Computed values

Sc2TiN3 (I4/mmm), (110) surface by DFT (r2SCAN) -> surface energy σ 1.3 J/m2
(110) Mg16S15Br surface (#217) by DFT (r2SCAN) -> surface energy σ 0.6 J/m2
Hg5SeS4 (P3m1), (11-20) surface by r²SCAN+rVV10 -> surface energy σ 0.3 J/m2
(0001) NaCd4As3 surface (#166) by DFT (r2SCAN) -> surface energy σ 0.3 J/m2
(01-15) L1₁-ordered PtCu surface by DFT (r2SCAN) -> surface energy σ 2.0 J/m2
(10-17) ordered Bi2Te1.5S1.5 surface (#160) by r²SCAN+rVV10 -> surface energy σ 0.5 J/m2
(210) Ba7MgW8O32 surface (#1) by DFT (r2SCAN) -> surface energy σ 0.5 J/m2
(110) NiRhAs surface (#62), nonmagnetic calculation by DFT (r2SCAN) -> surface energy σ 1.4 J/m2
(10-10) BaPd3Sn2 surface (#183) by DFT (r2SCAN) -> surface energy σ 0.7 J/m2
(110) GeAs4Se8 surface (#216) by r²SCAN+rVV10 (remark: perhaps lowered by a distortion) -> surface energy σ 0.3 J/m2
(211) ordered Ge0.125Si0.875 surface (#215) by r²SCAN+rVV10 -> surface energy σ 1.7 J/m2
(001) BiMg2O4 surface (#17) by DFT (r2SCAN) (remark: may be polar) -> surface energy σ 0.7 J/m2
(010) ordered GaAl2O5 surface (#58) by DFT (r2SCAN) -> surface energy σ 1.2 J/m2
orthorhombic ZnGeN2 (Pna21), (210) surface by r²SCAN+rVV10 -> surface energy σ 2.2 J/m2
(111) Cs2WO4 surface (#62) by r²SCAN+rVV10 -> surface energy σ 0.3 J/m2
Y6Al3O2 (I4/mmm), (001) surface by r²SCAN+rVV10 -> surface energy σ 0.8 J/m2